LAK gives WMo (Cmmm) (+1.5% biaxial strain in the (010) plane) a density of states N(E) averaged over approximately E$_{F}$ ± 0.2 eV of 0.446 states/eV per atom, a Fermi-surface average of v$_{F}$ of 7.879 10⁵ m/s and a half-trace of the in-plane stress tensor (compression negative) of 6.578 GPa. DFT-r2SCAN predicts that chromium diselenide (P-3m1) (+0.75% biaxial strain parallel to (0001)) has a density of states N(E) averaged over approximately E$_{F}$ ± 0.2 eV of 0.483 states/eV per atom, a Fermi-surface average of v$_{F}$ of 4.795 10⁵ m/s, a spin polarization near the Fermi level of 51.83 % and a largest atomic spin magnetic moment of 2.855 Bohr magnetons. DFT-PBE gives C15 MgZn2 (Fd-3m) a density of states N(E) averaged over approximately E$_{F}$ ± 0.2 eV of 0.225 states/eV per atom. WC gives CaCu$_{3}$Zn$_{2}$ (Cmmm) (-2% biaxial strain parallel to (010)) a density of states N(E) averaged over approximately E$_{F}$ ± 0.2 eV of 0.431 states/eV per atom, a total energy per atom referenced to zero strain of 7.582 meV atom⁻¹ and a half-trace of the in-plane stress tensor (compression negative) of -3.754 GPa. DFT-r2SCAN predicts that SrCuP (P6$_{3}$/mmc) has a density of states N(E) averaged over approximately E$_{F}$ ± 0.2 eV of 0.073 states/eV per atom. DFT-PBE gives gamma-titanium aluminide (P = 3 GPa) a density of states N(E) averaged over approximately E$_{F}$ ± 0.2 eV of 0.891 states/eV per atom and a Fermi-surface average of v$_{F}$ of 3.709 10⁵ m/s. DFT-PBEsol predicts that half-Heusler MgAuSn (+2.4% strain along the [110] axis, no transverse cell relaxation) has a density of states N(E) averaged over approximately E$_{F}$ ± 0.2 eV of 0.349 states/eV per atom, a Fermi-surface average of v$_{F}$ of 9.688 10⁵ m/s, a total energy per atom referenced to zero strain of 4.932 meV atom⁻¹ and a uniaxial tensile stress (negative in compression) of 2.866 GPa. PBE+rVV10L gives LiAg$_{7}$ (Fm-3m) (remark: doubtful: the k-mesh, or the interpolation on it, may be too coarse) a density of states N(E) averaged over approximately E$_{F}$ ± 0.2 eV of 0.296 states/eV per atom.